1. YNb2Ge2 [I4/mmm, #139]: r2SCAN density ρ 7.132 g/cc, nearest-neighbor distance averaged over all atoms 2.682 Å, lattice constant a 4.039 Å, unit-cell edge length c 11.99 Å, Nb-site bond length averaged over the 8 nearest neighbours 2.768 Å